At the r²SCAN+rVV10 level, HfP2O6F2 (P-3m1) shows an exfoliation energy of 17.4 meV/Å², an exfoliation energy of 40 meV/atom, a layer ionisation energy of 8.30 eV and a layer electron affinity of 2.72 eV.

At the r²SCAN+rVV10 level, carbon (C) (P6/mmm, hexagonal) shows an exfoliation energy of 18.0 meV/Å², an exfoliation energy of 47 meV/atom, an exfoliation energy from a better stacking of 22.4 meV/Å², a layer work function of 4.26 eV and a layer thickness between outermost nuclei of 0 Å.

According to r²SCAN+rVV10, K₂Pt(OH)₆ (P-3, trigonal) has an exfoliation energy of 30.3 meV/Å², an exfoliation energy of 69 meV/atom, an exfoliation energy from a better stacking of 36.3 meV/Å² and a layer ionisation energy of 5.07 eV.

According to r²SCAN+rVV10, C12H13O9Rb (P-1) has an exfoliation energy of 27.2 meV/Å², an exfoliation energy of 32 meV/atom, a layer ionisation energy of 5.65 eV and a layer electron affinity of 1.16 eV.

At the r²SCAN+rVV10 level, GePO3F (P21/c) shows an exfoliation energy of 17.0 meV/Å², an exfoliation energy of 39 meV/atom, a layer ionisation energy of 7.17 eV, a layer electron affinity of 2.22 eV and a layer thickness between outermost nuclei of 4.75 Å.

According to r²SCAN+rVV10, AgTe₅ (Cmcm, orthorhombic) has an exfoliation energy of 29.6 meV/Å², an exfoliation energy of 129 meV/atom, a layer states at Fermi level of 0.44 per eV per atom, a layer work function of 4.95 eV and a layer thickness between outermost nuclei of 4.22 Å.

At the r²SCAN+U+rVV10 level, Ca2NiO3Br (P4/nmm) shows an exfoliation energy of 18.2 meV/Å², an exfoliation energy of 18 meV/atom, a layer states at Fermi level of 0.15 per eV per atom and a layer band overlap of 0.41 eV.

According to r²SCAN+rVV10, Nb2IrTe6 (C2/m) has an exfoliation energy of 31.2 meV/Å², an exfoliation energy of 129 meV/atom, an exfoliation energy from a better stacking of 32.0 meV/Å², a layer states at Fermi level of 0.56 per eV per atom and a layer work function of 5.11 eV.

At the r²SCAN+rVV10 level, YbBiBr₆ (R3, rhombohedral) shows an exfoliation energy of 10.8 meV/Å², an exfoliation energy of 59 meV/atom and a layer ionisation energy of 7.41 eV.

At the r²SCAN+rVV10 level, C₁₀H₁₂CdN₄O₄ (P-1, triclinic) shows an exfoliation energy of 11.5 meV/Å², an exfoliation energy of 19 meV/atom, a layer ionisation energy of 5.68 eV, a layer electron affinity of 1.41 eV and a layer thickness between outermost nuclei of 7.99 Å.

At the r²SCAN+rVV10 level, Ta₂VTe₆ (C2/m, monoclinic) shows an exfoliation energy of 22.4 meV/Å², an exfoliation energy of 92 meV/atom, a layer states at Fermi level of 0.35 per eV per atom, a layer work function of 4.85 eV and a layer thickness between outermost nuclei of 3.65 Å.

According to r²SCAN+rVV10, NpS2Cl2 (C2/m) has an exfoliation energy of 13.4 meV/Å², an exfoliation energy of 58 meV/atom and a layer ionisation energy of 6.48 eV.